crystal	symmetry	case	functional	remark	result
Zr3HfS6	C2/m	-	SevenNet-l3i5 (machine-learned potential)	-	formation energy -1.61 eV per atom
Sc2Cu2Sn	Cmmm	(110) surface, 11.8 Å film	HISS	doubtful: it includes the strain energy of another functional's geometry	surface energy 1.52 J/m²